With r²SCAN, we obtain for Tl₂Mn₂ZrSe₄ (C2/m) a volume of 25 Å³/atom.
Calculations on CuAuTe (C2/m) with r2SCAN+rVV10 yield a unscreened plasma energy of free electrons of 3.07 eV, a least unscreened plasma energy over polarisations of 2.10 eV, a lowest plasmon of 13.85 eV, a sunlight absorbed by an opaque piece of 54 %, a daylight through a 10 nm film of 27 % and a width of hyperbolic range of 0.00 eV.
Calculations on CsLiBaBr4 (P21/m) with r2SCAN+rVV10 shifted to the HSE06 gap yield a refractive index at long wavelengths of 1.75, an electronic permittivity of 3.06, a refractive index at 589 nm of 1.78, a birefringence at long wavelengths of 0.026, a birefringence at 589 nm of 0.027 and a Abbe number of 36.
Calculations on Li4RhSbO6 (C2) with r²SCAN yield an energy above hull of 0.0 meV/atom, a cohesive energy of 4.46 eV/atom, a density of 5.16 g/cm³ and a formation energy with spin-orbit coupling of -1.848 eV/atom.
With r2SCAN+rVV10, we obtain for Ba₃PbUS₆ (R3̄c) a field gradient Vzz (S) of 3.28 ×10²¹ V/m², a field gradient's asymmetry (S) of 0.84, a quadrupole coupling size (S) of 5.51 MHz and a highest NQR line (S) of 3.06 MHz.
With r²SCAN, we obtain for CeRuPO (P4/nmm) an interband ε2 (3 eV) of 8.2 and an interband ε2 (5 eV) of 5.9.
Calculations on Pt₂SbS₆ (C2/m) with r2SCAN+rVV10 yield an absorption of a small sphere in water (400 to 700 nm) of 5.8 μm²/μm³ and an absorption of a small sphere in water (700 to 1350 nm) of 1.9 μm²/μm³.
Calculations on YRuPtSi₂ (I4̄m2) with r²SCAN yield a reflectance (450 nm) of 38 %, a reflectance (550 nm) of 53 %, a reflectance (633 nm) of 52 % and a reflectance (650 nm) of 52 %.
With r²SCAN, we obtain for Cs2Cu2HfS4 (C2/m) an electron density of states mass of 0.79 m_e, an effective density of conduction states at 300 K of 1.8e+19 per cm³, a distance to the next conduction band of 1.37 eV, a hole mass of 0.94 m_e, a hole density of states mass of 2.4 m_e and an effective density of valence states at 300 K of 9.2e+19 per cm³.
Calculations on ZrAu₄ (Pnma) with r²SCAN (remark: metallic, and in good metals electrons carry most of the heat) yield a bulk over shear modulus of 3.63, a longitudinal sound speed of 3.64 km/s, a transverse sound speed of 1.63 km/s, a mean sound speed of 1.84 km/s, a Debye temperature of 209 K and a minimum lattice thermal conductivity of 0.56 W/(m K).
With r2SCAN+rVV10, we obtain for Rb2LiIrCl6 (P-3m1) an energy of formation of -1.7 eV/atom.
Calculations on La₂Ir₄AsP₃ (P4̄m2) with r²SCAN yield a resistivity times mean free path along worst axis of 39.7 ×10⁻¹⁶ Ω m².